Compound, Symmetry, Functional, Pugh ratio (K/G), Longitudinal sound velocity [km/s], S-wave velocity VS [km/s], Average acoustic velocity [km/s], Debye temperature θD [K], Theoretical minimum κL [W m⁻¹ K⁻¹]
Ca3Ti2O7, Imm2, DFT-r2SCAN, 1.71, 7.97, 4.57, 5.07, 658, 1.8